Formula, Space group, Functional, Density [g/cm³], Energy above competing phases [meV/atom], Cohesive energy [eV/atom], States at Fermi level [per eV per atom]
Zr4TaN4, I4/m, r2SCAN, 8.58, 73, 7.21, 0.28